{"formula": "BaSrBr2I2", "sg": "Imma, no. 74", "xc": "DFT (PBEsol)", "remark": "doubtful: the cell and its end members may not have kept one structure", "ΔH_mix relative to BaBrI (P4/nmm) and SrBrI (P4/nmm) [meV atom⁻¹]": 4.788}
{"formula": "Ba3SrBr4I4", "sg": "I4mm, no. 107", "xc": "HSE06 hybrid DFT", "remark": "doubtful: it includes the strain energy of another functional's geometry", "ΔH_mix relative to BaBrI (P4/nmm) and SrBrI (P4/nmm) [meV atom⁻¹]": 3.237}